Compound	Space group	System	Theory	Remark	Result
hydroxylated hexagonal La2O3(0001), with 10.0 OH per nm²	-	Al atom (in C2H6AlO; bonded to O and C, and to 2 O of the surface) of the adsorbed product of the step O-AlEt2* + H2O → O-AlEt(OH)* + C2H6 (earlier: AlEt3 monomer binds at O-H and loses Et as C2H6), coverage 0.83 per nm²	r2SCAN+rVV10	one of several forms of this termination; the surface is metastable, as it has a lower form; the product may have lower forms	r(Al-O) 1.79 Å; r(Al-C) 1.98 Å; shortest Al–O bond length to the surface 1.75 Å; max. Al-O bond length (adsorbate-substrate) 1.79 Å; Δz above the uppermost heavy atom of the adsorbate-free surface 0.8 Å
a-Ga-Zn-O (cation ratio Ga:Zn = 5:1)	-	Ga atom (bonded to 5 O; to 4 O without the defect; 2.43 Å from the defect) at interstitial H (charge -1; as a hydroxyl; nearest metals Ga at 2.4 Å, Ga at 2.5 Å, Ga at 2.9 Å, Ga at 3.0 Å and Ga at 3.2 Å)	LAK on r2SCAN geometries	such values missed their lab check; a learned potential made the glass; metals trap two of the electrons; includes a lasting rearrangement of the glass	C_Q (e²qQ/h) of ⁷¹Ga -10.7 MHz
α-cristobalite SiO2(101) with 4.9 ≡Si-OH per nm² (one OH per surface Si bearing it)	-	etch step H(g) → H (on its neighbour O), with none of the surface's bonds parted, though O-Si is stretched to 2.3 Å (the first reaction of H• near the Si-O back bond of (*O)2(*S)SiF; S in place of one of the site's O neighbours), cell area 1.63 nm²	r2SCAN+rVV10	not checked against measurements	binding energy of the reactant on the surface before reaction (negative if bound) -0.08 eV; ΔE_rxn (separated reactants → product) 0.72 eV
palladium silicide	No. 189	Ti atom occupying a Pd lattice site, lowest-energy inequivalent site	PBEsol on r2SCAN geometries	not checked against measurements	solution energy of Ti relative to bulk Ti and bulk Pd 0.18 eV
Ge(100)-(2×1) surface with all dimers doubly occupied by Cl (one per dimer atom)	-	one impact of a neutral 25 eV Ar atom, perpendicular incidence, path 0.90 Å from Cl lying 2.0 Å above the top and 0.65 Å from Ge lying at the top itself, slab temperature 0 K, at the time of largest force on the projectile	RPBE on r2SCAN geometries	not checked against measurements; one trajectory, not a mean	potential energy with respect to the substrate at rest and the projectile at infinite separation 10.36 eV
wurtzite GaN	P63mc	Zn on Ga's site next to a vacancy of Ga, net spin 3 μB at charge -1 and 2 μB at charge -2	DD-r2SCAN	the spin is unsure; the pair isn't bound at some charges	generalized coordinate change ΔQ, charge states -1/-2 1.75 amu^½ Å; maximum displacement of any atom between the q = -1 and q = -2 geometries 0.12 Å
amorphous mixed oxide of indium, gallium and zinc in the atomic proportions 5:1:6	-	O atom (neighbours Zn at 1.97 Å (which has 5 O), Zn at 1.99 Å (5 O), Zn at 2.01 Å (5 O), In at 2.17 Å (5 O); 2.9 Å from the defect) at an O vacancy holding one H (charge 0; as H on metal; the missing O was bonded to 1 In, 1 Ga and 2 Zn; nearest metals Ga at 1.6 Å, In at 2.0 Å, Zn at 2.6 Å, Zn at 2.7 Å and Zn at 2.7 Å)	LAK on r2SCAN geometries	not checked against measurements; a learned potential made the glass; it may ionize in a larger cell; this form is never the stable one in HSE06	¹⁷O isotropic hyperfine coupling constant -46.0 MHz; ¹⁷O hyperfine tensor eigenvalue closest to zero -35.4 MHz; principal ¹⁷O hyperfine coupling constant of intermediate magnitude -35.6 MHz; principal value of A(¹⁷O) with the largest magnitude -67.0 MHz
amorphous TiSi2O6	-	one Xe atom, at one cell's bottleneck, in a ring of 4 Ti, 4 Si and 8 O atoms, centred 1.75 Å from the nearest atom of the undisturbed glass, closest contact Xe to O 2.91 Å	rev-vdW-DF2 on r2SCAN+rVV10 geometries	not checked against measurements; a learned potential made the glass; bonds of the glass change	energy barrier for permeation from the gas phase to the highest saddle point on the most favourable path through the glass 2.71 eV; E_a for diffusion (highest transition state on the easiest route through the glass vs. the most stable site) 2.85 eV
Co(EtCp) adsorbed on Co/Si-terminated CoSi2(110)	-	-	r2SCAN+rVV10//rev-vdW-DF2	the same calculation in rev-vdW-DF2 missed its lab check	E_form (ref. Co(s), CH4(g), H2(g)) 5.97 eV
amorphous mixed oxide of indium, gallium and zinc in the atomic proportions 2:2:1	-	O atom (of a hydroxyl; neighbours Zn at 2.02 Å (which has 4 O), In at 2.12 Å (5 O); H at 0.978 Å; 0.98 Å from the defect) at interstitial H (charge +1; as a hydroxyl; nearest metals Zn at 2.4 Å, In at 2.4 Å, Zn at 2.6 Å, Ga at 2.7 Å and Zn at 2.9 Å), spectral broadening 1 eV, measured ZnO peak used as the energy calibration standard	r2SCAN with half a core hole	not checked against measurements; a learned potential made the glass	maximum cross-section σ_max of the 1st of 2 O K-edge absorption peaks 1.36 Mb; σ_peak (O K-edge, 2nd of 2 peaks) 0.60 Mb
gas-phase dissociative ionization e⁻ + SeH(NHtBu) → SeH⁺ + NHtBu + 2 e⁻	-	-	B2GP-PLYP-D3(BJ)//ωB97X-D3(BJ)	not checked against measurements	thermodynamic threshold (T = 0 K) 11.93 eV
breaking of the Si-N bond in a cluster model of SiCN, SiF3-NHCH3, on reaction with HF in the aqueous phase	-	plus 3 explicit H2O, etchant conc. 1 M, proceeding associatively	DLPNO-CCSD(T)/CBS//B3LYP-D4 plus ωB97M-V/SMD solvation	this method missed its lab check; the change with temperature is unreliable; ωB97M-V's Si-N barriers are far below those from measured etch rates	per-bond log10 TST rate (rate in s⁻¹) for 1 M etchant at T = 80 °C 0.4